Calculated properties

## RhSbSe4 in C2/m, at 600 K
r2SCAN+rVV10 results
median free path (heat carriers): 37 nm
median speed (heat carriers): 2.6 km/s
median lifetime (heat carriers): 13 ps